* Si(001)-(2×1)-H surface with the in-plane lattice strained +1.5% from its unstrained value, reaction H* + H* → H2(g) (recombinative desorption; both atoms leave one Si atom) with both atoms from the first of two neighbouring top atoms that aren't dimerised (SiH-H and SiH-H), 2.44 nm² supercell: ωB97M-V//r²SCAN+rVV10 (remark: r2SCAN+rVV10 missed its lab check on barriers) activation energy 2.01 eV, reverse barrier height with respect to the products in their adsorbed state -0.03 eV
* α-cristobalite SiO2(101) at a single-silanol coverage of 4.9 groups/nm², etch step (*O)2Si(OH)2 + H2O(g) + NH3(g) → (*O)Si(OH)3 + *OH + NH3(g) (H2O breaking the Si-O back bond, with NH3 as the proton's relay; once the site has reacted with 1 H2O), cell area 1.63 nm²: HSE06-D3(BJ)//r²SCAN+rVV10 with a CCSD(T) cluster correction (remark: r2SCAN+rVV10 missed its lab check on barriers; a higher saddle may lie on the way; the saddle covers only a later part of the step) activation barrier relative to the adsorbed reactants 1.10 eV, transition-state energy relative to the separated reactants -0.17 eV
* (10-10) face of GaN with one F adsorbed on each topmost Ga site and one H on each topmost N site, etch step *NH + HCl(g) → Cl (on 1 Ga) + *NH-H (HCl splitting its H-Cl bond), cell area 0.99 nm²: rev-vdW-DF2//r²SCAN+rVV10 (remark: not checked against measurements) activation barrier relative to the adsorbed reactants 1.90 eV, transition-state energy relative to the separated reactants 1.48 eV, E_a (reverse) 0.47 eV
* amorphous Si3N4 functionalized with fluorine at 4.3 atoms/nm² and NH at 4.3 groups/nm², reaction N-H* + SiMe3(NMe2) → N-SiMe3* + HNMe2 (SiMe3(NMe2) = (dimethylamino)trimethylsilane), surface cell area 1.16 nm²: rev-vdW-DF2//r²SCAN+rVV10 (remark: r2SCAN+rVV10 missed its lab check on barriers; its edge-sharing tetrahedra may be unusually reactive; one patch of a glass that a learned potential made; the slab has a lower form) activation energy from the adsorbed state 1.09 eV, transition-state energy relative to the separated reactants 0.39 eV
* amorphous HfO2 surface bearing 6.7 OH groups per nm², reaction C4H7O2* + H* → nPrCOOH at a full inhibitor layer of butanoic acid (bound by nPrCOOH + OH* → C4H7O2* + H2O; 5.0 per nm²), surface cell area 1.19 nm²: optB88-vdW//r²SCAN+rVV10 (remark: r2SCAN+rVV10 missed its lab check on layers' densities and losses; one patch of a glass that a learned potential made) activation barrier 1.30 eV, energy change of reaction, with the products still adsorbed 1.30 eV, energy change of reaction, with the gaseous product released from the surface 2.64 eV, reaction energy for desorption of the gaseous product 1.34 eV
* Si0.5Ge0.5(100)-(2×1), with one Cl on each dimer atom, etch step (*Ge)SiCl3 → *GeCl + SiCl2(g) (SiCl2 leaving; once the site has reacted with 2 Cl2), at the Si that starts bonded to Cl at 2.07, Cl at 2.07, Cl at 2.08, Cl at 2.69 and Ge at 2.55 Å, whose 2.07 Å bond breaks, whose 2.55 Å bond breaks, 1.22 nm² cell: HSE06-D3(BJ)//r²SCAN+rVV10 (remark: r2SCAN+rVV10 missed its lab check on barriers; includes the strain of a crowded layer; one random arrangement of the alloy) activation energy 1.17 eV
* Al0.25Ga0.75N(0001) with H background coverage around the reaction site, reaction CH3* + H* → CH4(g) (recombinative desorption) at two neighbouring top atoms (Ga-CH3 and Ga-H), H-covered to 0.75 monolayer, 1.04 nm² periodic surface cell: RPBE//r²SCAN+rVV10 (remark: r2SCAN+rVV10 missed its lab check on barriers; one random arrangement of the alloy) activation energy 2.33 eV, reverse barrier height with respect to the products in their adsorbed state 0.66 eV
* model native oxide of Cu: Cu2O(100), bridging OH coverage 5.6 per nm², reaction O-H* + Ru(tmm)(CO)3 → O-Ru(CO)3(tmm·H)* (Ru(tmm)(CO)3 = tricarbonyl(trimethylenemethane)ruthenium), surface cell area 1.43 nm²: rev-vdW-DF2//r²SCAN+rVV10 (remark: r2SCAN+rVV10 missed its lab check on barriers) activation energy from the adsorbed state 0.95 eV, transition-state energy relative to the separated reactants 0.40 eV